When Cd₂Ga₂O₅ [R3m] is calculated with r²SCAN, the depth of the hole polaron level is 0.77 eV and the energy gain upon hole self-trapping is 0.27 eV.

When Ti₂ZnGe₃ [Amm2] is calculated with r²SCAN, the magnetic moment per atom is 0.00 Bohr magnetons per atom.

When interstitial Be in Fe7Co [Im-3m] is calculated with r²SCAN, the Be–host binding energy for a single guest atom is -2.65 eV, the ΔV_rel(Be_i) is 10.6 Å3 and the Be-induced change in net cell magnetic moment (one atom added) is -0.58 Bohr magnetons.

We ran r²SCAN on Ta₃V₆C₆F [P3̄1m] (NSP calculation) and found that its ΔE_f is -0.66 eV/atom.